Simulation summary

Zn-site-doped InGaZnO4 (R3m, W/(W + Zn) = 6.25 at.%, N_W = 7.7×10²⁰ cm⁻³), Ga and Zn in different layers, q = 0 dopant with periodic images, r2SCAN lattice of the undoped host, site point group 3m, no SOC / LAK on r2SCAN geometries (remark: the same calculation in HSE06 missed its lab check) / εF − εv: 3.396 eV / absorption-edge blueshift: 1.439 eV / optical m* for n-type carriers: 0.499 m0 / bare plasma energy: 2.06 eV